Calculated properties

PBEsol on rescaled r2SCAN geometries run on Rh (Fm-3m), cleavage along a (111) plane doped with Pb at Rh sites, 4.0 Pb per nm² or 1 per 4 primitive cells of the plane, neutral cell, cut between atomic planes 2.19 Å apart (remark: not checked against measurements; may be of another magnetic state) finished: W_sep(with Pb) − W_sep(pure) per Pb atom for rigid cleavage = -1.57 eV, peak cohesive stress in unrelaxed cleavage, approximated by the stress at r2SCAN's peak-stress opening = 30.1 GPa, peak traction change Δσ_max/σ_max,0 relative to the pure crystal (estimated at the r²SCAN peak opening) = -20.5 %